We ran PBE+D3(BJ) on LiBiOS (P4/nmm) and found that its stiffness matrix element C33 is 89.78 GPa, its stiffness matrix element C44 is 37.70 GPa and its Hill-averaged Poisson ratio is 0.266.
When Cd2BeSe2Te (P3m1) is calculated with DFT (PBEsol), the heat of formation is -0.50 eV atom⁻¹.
When Ag2AsO3F (C2/c) (-3% uniaxial strain along [100]) is calculated with DFT (PBEsol), the energy difference ΔE with respect to the unstrained lattice is 1.188 meV per atom and the σ_uniaxial (tensile > 0) is -0.751 GPa.
We ran PBE+D3(BJ) on Al3Ga3As2Sb4 (Cm) and found that its mean atomic volume is 27.2 A^3/atom.
We ran DFT (PBE) on GeSiN2O (Cc) (+3% biaxial strain in the (001) plane, other dimensions held) and found that its hole effective mass (harmonic mean over directions) is 2.536 m_0 and its average in-plane stress (σ_xx + σ_yy)/2 (tensile > 0) is 8.280 GPa.
We ran MACE-MPA-0 (machine-learned potential) on WTa (Cmmm) (-0.75% uniaxial strain along [001]) and found that its mean atomic volume is 17.0 A^3/atom.
We ran WC on CuAgTi2 (P4mm) and found that its N(E) within ~0.2 eV of E_F is 0.577 states/eV per atom and its average electron speed at the Fermi level is 3.872 10⁵ m/s.
We ran DFT (PBEsol) on NaReO4 (I41/a) and found that its cell parameter a is 5.383 angstrom, its c is 11.55 angstrom, its calculated density is 5.424 g cm⁻³, its mean nearest-neighbor separation is 1.875 angstrom, its minimum distance from O to its nearest neighbors is 1.751 angstrom and its longest O–neighbour distance in the first coordination sphere is 1.751 angstrom. Experiment gives NaReO4 (I41/a) a = 5.373, c = 11.763 Å (tetragonal) and a density of 5.24 g/cm³.
We ran DFT (PBEsol) on Sr2FeNbO6 (P4/mmm) (on the lattice of Ba2FeNbO6) and found that its mean nearest-neighbor separation is 2.125 angstrom and its mean bond length between the Sr site and its 12 nearest neighbours is 2.855 angstrom.
We ran DFT (PBEsol) on AlCrNbC (P63mc) and found that its N(E) within ~0.2 eV of E_F is 0.539 states/eV per atom.
When Cr3B4 (Immm) (+2% biaxial strain in the (001) plane) is calculated with DFT (PBE), the computed electronic band gap is 0.00 eV. When unstrained Cr3B4 (Immm) is measured, the band gap is 0 eV (metallic, no gap).
When BaPbTi2O6 (Pmm2) is calculated with GW (G0W0@PBE), the computed E_g^dir is 3.861 eV.
When CsGaTe2 (C2/c) (-3% biaxial strain in the (010) plane) is calculated with DFT (PBEsol) (remark: doubtful), the hole effective mass (harmonic mean over directions) is 0.842 m_0.
When PtCuAl2 (P2/m) (+1.5% biaxial strain in the (001) plane) is calculated with DFT-LDA, the N(E) within ~0.2 eV of E_F is 0.331 states/eV per atom, the average electron speed at the Fermi level is 7.283 10⁵ m/s, the energy difference ΔE with respect to the unstrained lattice is 5.554 meV per atom and the average in-plane stress (σ_xx + σ_yy)/2 (tensile > 0) is 4.268 GPa.
When Co2Rb2Cs4O5 (C2/m) is calculated with PBE+U, the heat of formation is -1.37 eV atom⁻¹.
We ran r2SCAN meta-GGA on SnAl3IrMn3 (P-6m2) and found that its magnetic moment is 1.24 μB per atom.
When PtIr3 (Pm-3m) is calculated with MACE-MPA-0 (machine-learned potential), the longitudinal sound velocity v_l (polycrystalline) is 5.255 km s⁻¹, the shear sound speed (polycrystalline) is 2.803 km s⁻¹ and the Debye characteristic temperature from elastic data is 381.5 K.
When Sn4GeSi7 (Pm) is calculated with DFT (PBE) (remark: doubtful: the gap is so narrow that the bands may be inverted), the effective mass of electrons is 0.32 m_0.
We ran DFT-LDA on SiCN2H5BrCl2 (Pmm2) (at 1 GPa) and found that its effective mass of electrons is 0.26 m_0.
When Fe6CoMnNi2 (P4mm) is calculated with DFT (PBEsol) (remark: doubtful), the heat of formation is 0.03 eV atom⁻¹.
We ran r2SCAN meta-GGA on ordered Hf0.125Ti0.875Si (Pm) (+1% uniaxial strain along [010]) and found that its mean atomic volume is 15.1 A^3/atom.
When a nanosheet of ordered W0.5Mo0.5S2 (-2% biaxial strain in its plane) is calculated with DFT-LDA, the energy difference ΔE with respect to the unstrained lattice is 13.46 meV per atom and the avg. in-plane σ_2D (tension > 0) is -4.018 N/m.
We ran SevenNet-l3i5+D3(BJ) (machine-learned potential) on SbAlSe2Te (R3m) and found that its mean atomic volume is 24.9 A^3/atom.
We ran DFT (PBE) on Al2TaNbN4O2 (P1) (-2% biaxial strain in the (001) plane) and found that its mean atomic volume is 16.2 A^3/atom.
When Ge (P43212) (+1.5% uniaxial strain along [110], other dimensions held) is calculated with HSE06 hybrid DFT (remark: doubtful: the step to a band edge, which was taken from another method's bands, may not hold here), the computed electronic band gap is 0.61 eV.
We ran DFT (PBEsol) on Al3GaCdZnO8 (R3m) (+1.5% biaxial strain in the (0001) plane, other dimensions held) and found that its mean nearest-neighbor separation is 1.962 angstrom, its minimum distance from Ga to its nearest neighbors is 1.992 angstrom and its longest Ga–neighbour distance in the first coordination sphere is 2.031 angstrom.
We ran r2SCAN meta-GGA on RbPb2O6I (Fm-3m) and found that its effective mass of electrons is 0.42 m_0.
We ran DFT (PBEsol) on ordered Cd0.75Hg0.25Se (R3m) and found that its cell parameter a is 4.319 angstrom, its c is 42.24 angstrom, its calculated density is 6.232 g cm⁻³ and its mean nearest-neighbor separation is 2.641 angstrom.
We ran EAM (force field) on NiPt2Co (Pmm2) and found that its K_0 is 219 GPa.
When BiNaS2 (P4/mmm) is calculated with r2SCAN meta-GGA, the mean atomic volume is 22.8 A^3/atom.
When Mn9K2O19 (C2/m) is calculated with PBE+U, the cell parameter a is 12.46 angstrom, the length of lattice vector b is 3.917 angstrom, the c is 15.14 angstrom and the conventional-cell β is 105.0 deg.
When SnSb (P4/mmm) is calculated with DFT (PBEsol), the computed electronic band gap is 0.00 eV. Experiment gives SnSb (phase not stated) a band gap of 0 eV (a metal, no gap).